crystal; symmetry; method; E_f [eV per atom]; lab value
BiSnIn; I41md; PBEsol; 0.10; -
double perovskite MnNiTb2O6; -; r²SCAN+U; -2.89; -
Ga5Sc3O12; Ia-3d; r²SCANh; -2.73; -
Mg2BaO3; Cmc21; r2SCAN; -2.81; -
Al6Pd5; P-3m1; r2SCAN; -0.84; -
Zn2GeSiP4; I-4; HSE06; -0.34; -
brownmillerite In2Sr2O5; Ima2; PBEsol; -2.17; -
CaW2O6; Pnma; HSE06; -2.31; -
HgCa2Se3; Cc; r²SCAN+rVV10; -1.37; -
VHfCl6; P-31c; r²SCAN+U+rVV10; -1.93; -
ZnLuKTe3; Cmcm; r2SCAN; -1.23; -
B2 TiNi; Pm-3m; r2SCAN; -0.33; formation enthalpy = -67.7 kJ/mol (B2, 298.15 K, calorimetry)
TaTiNdO6; Pna21; r²SCANh; -3.49; -
scheelite-type MoSrO4; I41/a; HSE06; -2.57; formation enthalpy = -370 kcal/mol (298 K)
NaTi(HPO4)(PO4); Pc; r²SCAN+U; -2.52; -
LiSiS2; P2/m; HSE06; -0.97; -